Al2W3N6 (P63/mcm) / HSE06 / calculated E_gap: 0.9 eV
TaRhZn (P63/mmc, No. 194) / r2SCAN / ΔHf: -0.4 eV/atom
Fe2Ga2Ge3 (P-4m2, No. 115) / r2SCAN / ΔHf: 0.0 eV/atom
Ca4SiO2 (I4/mmm, No. 139) / r2SCAN / ΔHf: -2.0 eV/atom
FeIn2Si (P42/mnm, No. 136) / r2SCAN (remark: the magnetic order is undecided) / net magnetization: 0.6 μB/atom
MgGe2VO6 (R-3) / r2SCAN+U / ΔHf: -2.2 eV/atom
ZrAg3Si (C2/m) / r2SCAN / ΔHf: -0.4 eV/atom
ScW2Re2C4 (P3m1, No. 156) / r2SCAN / ΔHf: -0.2 eV/atom
FeGa2S5 (Pmn21, No. 31) / r2SCAN+rVV10 / mass density: 4.03 g/cc / energy above the convex hull of competing phases: 42 meV atom⁻¹ / cohesion energy: 3.98 eV/atom
Bi2IrSe5 (P-3, No. 147), NSP calculation / r2SCAN+rVV10 / mass density: 7.63 g/cc / cohesion energy: 3.61 eV/atom / DOS at the Fermi level: 0.61 per eV per atom
VMn2 (P-3m1, No. 164) / r2SCAN / net magnetization: 0.0 μB/atom
Re9Ge (Amm2, No. 38) / r2SCAN / ΔHf: 0.0 eV/atom
ZrSnO3 (Pca21) / r2SCAN+rVV10 / mass density: 5.67 g/cc / cohesion energy: 6.40 eV/atom
Ti2GaSi (Amm2, No. 38) / r2SCAN / ΔHf: -0.6 eV/atom
PdPb2Se (R-3m) / r2SCAN+rVV10 / mass density: 10.11 g/cc / energy above the convex hull of competing phases: 202 meV atom⁻¹ / cohesion energy: 3.62 eV/atom / DOS at the Fermi level: 0.34 per eV per atom
Zn2PdIrS5 (P1, No. 1) / r2SCAN+rVV10 / volume: 18 Å3/atom